r²SCAN+rVV10//rev-vdW-DF2 run on dissociation of adsorbed CH3OH into adsorbed CH2OH and H on PF3-precovered Mo(110) (3.6 PF3 per nm²), surface cell area 1.12 nm² (remark: the same calculation in rev-vdW-DF2 missed its lab check on clean surfaces' barriers; any barrier to entering the layer is left out) finished: TS energy vs. gas-phase reactant = -0.47 eV
RPBE//rev-vdW-DF2 run on the reaction H2O* → OH* + H* on Ru(0001) precovered with 1.3 dmbd per nm², 1.59 nm² cell, dmbd: 2,3-dimethylbutadiene (remark: any barrier to entering the layer is left out) finished: TS energy vs. gas-phase reactant = 0.60 eV
RPBE//rev-vdW-DF2 run on reaction Ir(MeCp)(chd)* → Ir(MeCp)* + chd* on Ir(211) precovered with 7.7 NH per nm², 1.82 nm² cell, chd: 1,3-cyclohexadiene (remark: the barrier may be far too high, as the path may not begin at the reactant's lowest pose; a lower path may have been missed; DFT didn't follow the whole path) finished: TS energy vs. gas-phase reactant = 3.18 eV
rev-vdW-DF2 run on step (CH3)2NNH2* → CH3N(CH2)NH2* + H* on hfac-precovered Rh(111) (1.3 hfac/nm²), 1.57 nm² cell, hfac: hexafluoroacetylacetonate (remark: this method missed its lab check on clean surfaces' barriers; any barrier to entering the layer is left out) finished: TS energy vs. gas-phase reactant = -1.52 eV